Calculated properties

conversion of adsorbed CH2C and adsorbed oxygen into adsorbed CHC and adsorbed OH on Mo(110) / harmonic transition-state theory on r2SCAN+rVV10//rev-vdW-DF2 (remark: the same calculation in rev-vdW-DF2 missed its lab check on barriers; only an estimate, as no saddle converged) / log10 of the forward reaction rate per site in s⁻¹ at unit coverages and 200 °C: 3.0 / log10 of the forward reaction rate per site in s⁻¹ at unit coverages and 300 °C: 4.7 / log10 of the forward reaction rate per site in s⁻¹ at unit coverages and 400 °C: 5.9 / log10 of the reverse rate constant in s⁻¹ at 300 °C, per site at unit coverages: 6.2
reaction Ru(EtCp)2* → Ru(cyclo[C(CH2CH2)CHCHCHCH])(EtCp)* + H* on Ru(10-11) / harmonic transition-state theory on RPBE//rev-vdW-DF2 (remark: the reactant is unbound in this method, so this means little) / log10 k_fwd (s⁻¹) at 200 °C: 2.0 / log10 k_fwd (s⁻¹) at 300 °C: 3.7 / log10 k_fwd (s⁻¹) at 400 °C: 5.0